Within r²SCAN, BaTiTeO6 (space group P312) is found to have a modulus of rigidity (G) of 41 GPa and a Young modulus of 108 GPa.
Hf2NiAl8 (space group P4/mmm) was studied in r²SCAN, where its modulus of rigidity (G) equals 72 GPa and its Young modulus equals 180 GPa.
Within r²SCAN, Ti3O2 (space group R-3c) is found to have a modulus of rigidity (G) of 120 GPa and a Young modulus of 304 GPa.
Ta4In (space group R-3m) was studied in r²SCAN, where its modulus of rigidity (G) equals 53 GPa and its Young modulus equals 146 GPa.
Within r²SCAN, GdCoSn2 (space group Cmcm) is found to have a modulus of rigidity (G) of 44 GPa and a Young modulus of 112 GPa.
CdI2-type manganese diiodide was studied in r²SCAN+rVV10, where its modulus of rigidity (G) equals 11 GPa and its Young modulus equals 27 GPa.
Within GGA-PBEsol, Ti3SbH (space group Pm-3m) is found to have a modulus of rigidity (G) of 58 GPa and a Young modulus of 152 GPa.
La5RuTe4 (space group I4/m) was studied in r²SCAN, where its modulus of rigidity (G) equals 27 GPa and its Young modulus equals 68 GPa.
FeNb2O6 (space group Pbcn) was studied in r²SCAN, where its modulus of rigidity (G) equals 63 GPa and its Young modulus equals 167 GPa.
Co16Ru47Cu (space group Cm) was studied in r²SCAN, where its modulus of rigidity (G) equals 154 GPa and its Young modulus equals 392 GPa.
magnesium orthogermanate (space group Fd-3m) was studied in r²SCAN+rVV10, where its modulus of rigidity (G) equals 110 GPa and its Young modulus equals 274 GPa. In experiments on it, the shear modulus is 110 GPa (spinel, single crystal, 298 K).
Within r²SCAN+rVV10, NaPb31Se32 (space group Pm-3m) is found to have a modulus of rigidity (G) of 27 GPa and a Young modulus of 70 GPa.
Within r²SCAN+rVV10, CuC6N5H4 (space group P-1) is found to have a modulus of rigidity (G) of 12 GPa and a Young modulus of 30 GPa.
BaMo(PO4)2 (space group C2/m) was studied in r²SCAN, where its modulus of rigidity (G) equals 37 GPa and its Young modulus equals 94 GPa.
Within r²SCAN, La2Rh6P (space group Fm-3m) is found to have a modulus of rigidity (G) of 38 GPa and a Young modulus of 105 GPa.
Within r²SCAN, NaNd4Se5 (space group I4/m) is found to have a modulus of rigidity (G) of 36 GPa and a Young modulus of 93 GPa.